First-principles data

At the the study of adsorption in HSE06 (starting from r2SCAN's structures) level, the (0001) surface of hexagonal RuIr₂Zn₉ (P6₃/mmc) (slab: large) shows an E_ads(C) from HSE06 of 3.78 eV, a ΔE_ads(CH₃) at the HSE06 level of 0.81 eV and an atomic carbon adsorption energy minus CH₃ adsorption energy with the HSE06 hybrid functional of 2.98 eV.

At the the study of adsorption in HSE06 (starting from r2SCAN's structures) level, the (0001) surface of RuIrZn6 (P-3m1) shows an E_ads(C) from HSE06 of 4.10 eV, a ΔE_ads(CH₃) at the HSE06 level of 0.91 eV and an atomic carbon adsorption energy minus CH₃ adsorption energy with the HSE06 hybrid functional of 3.19 eV.